With HSE06 hybrid DFT, we obtain for (NH4)2PdCl6 [P21/c] a calculated E<sub>g</sub> (direct) of 2.20 eV and a calculated band-gap energy (incl. SOC) of 2.19 eV. With HSE06 hybrid DFT, we obtain for Ba<sub>2</sub>CdH<sub>6</sub>P<sub>4</sub>O<sub>16</sub> [#14] a calculated E<sub>g</sub> (direct) of 6.59 eV and a calculated band-gap energy (incl. SOC) of 6.59 eV. Calculations on TiP<sub>2</sub>S<sub>6</sub> [#43] with HSE06 hybrid DFT yield a calculated E<sub>g</sub> (direct) of 2.41 eV and a calculated band-gap energy (incl. SOC) of 2.38 eV. Calculations on SnSr<sub>4</sub>O<sub>6</sub> [#167] with GW (G0W0@r²SCAN) yield a calculated E<sub>g</sub> (direct) of 5.36 eV, a VBM quasiparticle weight Z of 0.77, a quasiparticle renormalization factor Z at the CBM of 0.84, a calculated band-gap energy (incl. SOC) of 5.31 eV and a calculated direct band gap with SOC of 5.36 eV. Calculations on Co<sub>2</sub>Mn<sub>3</sub>TiP<sub>6</sub>O<sub>24</sub> [#1] with HSE06 hybrid DFT yield a calculated E<sub>g</sub> (direct) of 2.24 eV. With r²SCAN+U+rVV10, we obtain for PdCo<sub>2</sub>RbBr<sub>8</sub> [#2] a calculated E<sub>g</sub> (direct) of 0.43 eV. With r²SCAN+rVV10, we obtain for CsNaBaBr4 [P21/m] a calculated E<sub>g</sub> (direct) of 4.53 eV. Calculations on Pb<sub>2</sub>Cd<sub>2</sub>K<sub>3</sub>Rb [#6] with HSE06 hybrid DFT yield a calculated E<sub>g</sub> (direct) of 0.52 eV, a calculated band-gap energy (incl. SOC) of 0.36 eV and a calculated direct band gap with SOC of 0.64 eV. With HSE06 hybrid DFT, we obtain for MnBaS<sub>3</sub> [#194] a calculated E<sub>g</sub> (direct) of 0.62 eV. With HSE06 hybrid DFT, we obtain for CrCs<sub>2</sub>P<sub>3</sub>O<sub>10</sub> [#14] a calculated E<sub>g</sub> (direct) of 5.19 eV. Calculations on SmCa<sub>3</sub>Sb<sub>3</sub> [#9] with HSE06 hybrid DFT (remark: 4f levels left out) yield a calculated E<sub>g</sub> (direct) of 1.13 eV, a calculated band-gap energy (incl. SOC) of 0.69 eV and a calculated direct band gap with SOC of 0.95 eV. With HSE06 hybrid DFT, we obtain for PaCs<sub>2</sub>SI<sub>5</sub> [#107] a calculated E<sub>g</sub> (direct) of 2.94 eV, a calculated band-gap energy (incl. SOC) of 2.53 eV and a calculated direct band gap with SOC of 2.61 eV. Calculations on Cs<sub>3</sub>As (cesium arsenide) [#185] with HSE06 hybrid DFT yield a calculated E<sub>g</sub> (direct) of 0.71 eV and a calculated band-gap energy (incl. SOC) of 0.65 eV. With HSE06 hybrid DFT, we obtain for MgAg<sub>2</sub>Li<sub>2</sub>F<sub>6</sub> [#12] a calculated E<sub>g</sub> (direct) of 4.30 eV and a calculated band-gap energy (incl. SOC) of 4.06 eV. Calculations on RbHgRhF6 [P312] with HSE06 hybrid DFT yield a calculated E<sub>g</sub> (direct) of 3.63 eV, a calculated band-gap energy (incl. SOC) of 3.42 eV and a calculated direct band gap with SOC of 3.53 eV. With HSE06 hybrid DFT, we obtain for ZnPbRb<sub>2</sub>O<sub>4</sub> [#82] a calculated E<sub>g</sub> (direct) of 2.27 eV, a calculated band-gap energy (incl. SOC) of 2.29 eV and a calculated direct band gap with SOC of 2.29 eV. Calculations on In2TeSe2 [I41md] with HSE06 hybrid DFT yield a calculated E<sub>g</sub> (direct) of 2.20 eV, a calculated band-gap energy (incl. SOC) of 2.02 eV and a calculated direct band gap with SOC of 2.02 eV. With HSE06 hybrid DFT, we obtain for Ca<sub>3</sub>P<sub>14</sub> [#14] a calculated E<sub>g</sub> (direct) of 2.33 eV and a calculated band-gap energy (incl. SOC) of 2.13 eV. With r²SCAN+rVV10, we obtain for FrAmI3 [Cmcm] a calculated E<sub>g</sub> (direct) of 0.89 eV and a calculated band-gap energy (incl. SOC) of 0.22 eV. Calculations on SrCaTi2Ge2O10 [P21] with HSE06 hybrid DFT yield a calculated E<sub>g</sub> (direct) of 4.65 eV and a calculated band-gap energy (incl. SOC) of 4.52 eV. Calculations on melilite-type ZnBa<sub>2</sub>Ge<sub>2</sub>O<sub>7</sub> with HSE06 hybrid DFT yield a calculated E<sub>g</sub> (direct) of 5.17 eV and a calculated band-gap energy (incl. SOC) of 5.04 eV. With HSE06 hybrid DFT, we obtain for In<sub>2</sub>CuSe<sub>3</sub>I [#8] a calculated E<sub>g</sub> (direct) of 1.28 eV, a calculated band-gap energy (incl. SOC) of 1.20 eV and a calculated direct band gap with SOC of 1.20 eV. With r²SCAN+U, we obtain for TiCrSr<sub>2</sub>O<sub>6</sub> [#12] a calculated E<sub>g</sub> (direct) of 0.23 eV. With HSE06 hybrid DFT, we obtain for Pd<sub>2</sub>Rb<sub>3</sub>F<sub>7</sub> [#139] a calculated E<sub>g</sub> (direct) of 3.96 eV. With HSE06 hybrid DFT, we obtain for SnMgK<sub>2</sub>Te<sub>4</sub> [#121] a calculated E<sub>g</sub> (direct) of 1.78 eV, a calculated band-gap energy (incl. SOC) of 1.47 eV and a calculated direct band gap with SOC of 1.77 eV. With HSE06 hybrid DFT, we obtain for CaPa2MoO8 [Cmmm] a calculated E<sub>g</sub> (direct) of 1.68 eV. Calculations on CuO<sub>2</sub>F [#20] with HSE06 hybrid DFT yield a calculated E<sub>g</sub> (direct) of 1.01 eV, a calculated band-gap energy (incl. SOC) of 0.48 eV and a calculated direct band gap with SOC of 0.98 eV. Calculations on C<sub>8</sub>H<sub>18</sub>N<sub>4</sub>O<sub>5</sub> [#5] with HSE06 hybrid DFT yield a calculated E<sub>g</sub> (direct) of 5.35 eV and a calculated band-gap energy (incl. SOC) of 5.20 eV. With HSE06 hybrid DFT, we obtain for KAg2PuCl6 [R-3] a calculated E<sub>g</sub> (direct) of 3.52 eV. With r²SCAN+rVV10, we obtain for CsRb4CuP2 [P63/mmc] a calculated E<sub>g</sub> (direct) of 0.60 eV. With HSE06 hybrid DFT, we obtain for GdTaO<sub>4</sub> (gadolinium tantalate) [#88] a calculated E<sub>g</sub> (direct) of 6.39 eV and a calculated band-gap energy (incl. SOC) of 6.11 eV. With r²SCAN+U+rVV10, we obtain for NH<sub>4</sub>CoBr<sub>3</sub> [#2] a calculated E<sub>g</sub> (direct) of 2.49 eV.